tetragonal intermetallic Sr₂AuIn₈ (space group P4/mmm, No. 123) | r2SCAN | computed band gap with spin-orbit coupling: 0.00 eV
trigonal sodium thallium gold telluride NaTlAu₂Te₂ (space group P3̄m1, No. 164) | HSE06 | computed band gap with spin-orbit coupling: 0.00 eV
tetragonal intermetallic Mg₅Ag₄Au (space group P4/mmm, No. 123) | r2SCAN | computed band gap with spin-orbit coupling: 0.00 eV
La2Au3Sb (space group Pmm2) | HSE06 | computed band gap with spin-orbit coupling: 0.00 eV
cubic zirconium tantalum nitride Zr₃Ta₃N (space group Fd3̄m, No. 227) | r2SCAN | computed band gap with spin-orbit coupling: 0.00 eV
orthorhombic intermetallic Zr₃IrGa₃ (space group Cmcm, No. 63) | r2SCAN | computed band gap with spin-orbit coupling: 0.00 eV
AuSb3Se3 (space group P21/m) | r²SCAN+rVV10 | computed band gap with spin-orbit coupling: 0.00 eV
Rb2Ir3S6 (space group C2/m) | r2SCAN | computed band gap with spin-orbit coupling: 0.00 eV
orthorhombic vanadium antimonide V₅Sb (space group Cmmm, No. 65) | r2SCAN | computed band gap with spin-orbit coupling: 0.00 eV
trigonal intermetallic Sc₃PtCu₂ (space group P3̄m1, No. 164) | r2SCAN | computed band gap with spin-orbit coupling: 0.00 eV
orthorhombic barium gold silicide Ba₂AuSi (space group Cmcm, No. 63) | r2SCAN | computed band gap with spin-orbit coupling: 0.00 eV
orthorhombic intermetallic WMoNiRu (space group Pmmm, No. 47) | r2SCAN | computed band gap with spin-orbit coupling: 0.00 eV
monoclinic intermetallic MnCoPt₆ (space group C2/m, No. 12) | r2SCAN | computed band gap with spin-orbit coupling: 0.00 eV
monoclinic intermetallic La₃Ir₂Cu₄ (space group C2/m, No. 12) | r2SCAN | computed band gap with spin-orbit coupling: 0.00 eV
orthorhombic intermetallic Au₄Sn₅Bi (space group Immm, No. 71) | r2SCAN | computed band gap with spin-orbit coupling: 0.00 eV
orthorhombic intermetallic Cu₆Au₅In (space group Cmmm, No. 65) | r2SCAN | computed band gap with spin-orbit coupling: 0.00 eV